Calculations on interstitial Ti in beta-Si3N4 (P63/m) (charge 0, spin 1, about Ci symmetry) with HSE06 (remark: this charge is never the stable one) yield a total spin population on the N atoms of 0.27 electrons, a total spin population on the Si atoms of 0.11 electrons and a total spin population on the Ti atoms of 1.62 electrons.